Calculated properties

[DFT-LDA] triclinic Cs1 S1 Se2 V1 [P-1]: formation enthalpy = -1.00 eV atom⁻¹
[DFT (PBEsol)] AlB3As4 [R3m]: min. optical phonon freq. at Γ (imag. as negative) = 66.93 1/cm